First-principles data

Calculations on S on N's site with added H near the interface of Si3N4 on the polar faces of GaN (3.9 Å into the GaN from its (0001) gallium-face interface with Si3N4 (interface 1)) with HSE06 (remark: one site in one model; shallow levels aren't counted) yield a thermodynamically stable charge state for E_F at the GaN valence band maximum of 2 e and an equilibrium charge state with E_F at the conduction band edge of GaN of 0.00 e.
Calculations on an unsupported 6-cation-layer ZrO2 (101) slab cleaved from the tetragonal P42/nmc phase (orientation referred to a 3.6 Å × 3.6 Å × 5.2 Å cell, uncovered faces, each 45 Å² cell containing 2 La in place of central-layer Zr plus 1 O vacancy) with r2SCAN+rVV10 (remark: not checked against measurements; the doped film is only metastable) yield a mean Δ bond vector, doped vs undoped, cation layer 1 from the surface, symmetrized over both faces of 0.21 Å, a mean Δ bond vector, doped vs undoped, cation layer 2 from the surface, symmetrized over both faces of 0.29 Å and a mean Δ bond vector, doped vs undoped, cation layer 3 from the surface, symmetrized over both faces of 0.26 Å.
With DD-r2SCAN, we obtain for Tc_Al in sapphire (aluminium oxide) (energetically preferred configuration in each charge state) (remark: not checked against measurements) a charge-state +1 relaxation volume, Fermi level pinned to the valence band edge of 7.0 Å3 and a relaxation volume of the defect with charge +1, electron chemical potential at the CBM of 15.1 Å3.
Calculations on interstitial H near the interface of Hf0.5Zr0.5O2/SiO2 on Si(001) (2.1 Å into the amorphous SiO2 from interface 2, the first interface of SiO2 with Hf0.5Zr0.5O2, bonded to 1 O at charge +1, bonded to 1 Hf at charge -1, Fermi level at the VBM of Si, against H2 molecules) with r2SCAN (remark: one site in one model; not checked against measurements) yield an E_form(q = -1) of 0.39 eV.
With r2SCAN ΔSCF, we obtain for the As_B-As_B associate in cubic boron arsenide (F-43m) (charge 0, atom: As with 2 B at 1.97 Å and 4 As at 2.39 to 2.79 Å, bonded to the defect's own As) (remark: such values missed their lab check; one k-point can split like atoms by about 0.3 eV) an initial-state term of ΔE_B(As 3d) (defective minus perfect crystal) of -0.84 eV.
With rev-vdW-DF2, we obtain for an ordered monolayer of the thiol C11H24S (R-SH → RS* + ½ H2, R = undecyl) on unmodified NiAl (110) surface (molecules packed at 4.33 per nm², 1 to a cell) (remark: this kind of calculation missed its lab check; such tilts were far too large) an inclination of the molecular tails to the surface normal of 44 deg.
Calculations on a surface Ga atom (bonded to 5 O, and to N of the adsorbate; 1.6 Å below the adsorbate-free surface's top heavy atom) beside the adsorbed product of the step O-H* + ZrCp(NMe2)3 → O-Zr(C5H5)(NMe2)2* + HNMe2 on OH-covered β-Ga2O3(010) (terminal hydroxyl density 5.8 nm⁻², bridging hydroxyl density 5.8 nm⁻²) (at a coverage of 0.73/nm²) with PBEsol ΔSCF on r2SCAN+rVV10 geometries (remark: its lab check passed, but had no case like this; its calibration, in a metal, may not carry over; the product may have lower forms) yield a Ga 2p3/2 BE (vs. E_vac of the adsorbate-free surface, one-point calibration to experiment) of 1121.96 eV.
Calculations on randomly placed Zr atoms on Ru sites in Ru (P63/mmc) (3.1 per 100 lattice sites) with PBEsol yield an RMS atomic displacement from lattice sites of 0.05 Å and a max. principal strain vs. ideal crystal of equal volume, any cell, ±2 % points of 0.2 %.